SiGe in Pmm2, (010) surface, 13.9 Å film, hydrogen-capped / PBE / centre-to-centre vertical distance between the film's highest and lowest atoms other than hydrogen 11.89 Å / smallest separation between two non-hydrogen atoms 2.361 Å
monoclinic ordered Si$_{0.75}$Ge$_{0.25}$ (010) surface in Cc, slab thickness 10.0 Å, H-passivated / PBEsol / centre-to-centre vertical distance between the film's highest and lowest atoms other than hydrogen 7.943 Å / smallest separation between two non-hydrogen atoms 2.313 Å
trigonal ordered Ge$_{0.75}$Sn$_{0.25}$ (11$\bar{2}$0) surface in P3m1, slab thickness 4.2 Å, H-passivated / r2SCAN / centre-to-centre vertical distance between the film's highest and lowest atoms other than hydrogen 2.151 Å / smallest separation between two non-hydrogen atoms 2.427 Å
SnSi3 in Pmn21, (100) surface, 6.0 Å film, hydrogen-capped / r2SCAN / centre-to-centre vertical distance between the film's highest and lowest atoms other than hydrogen 4.160 Å / smallest separation between two non-hydrogen atoms 2.340 Å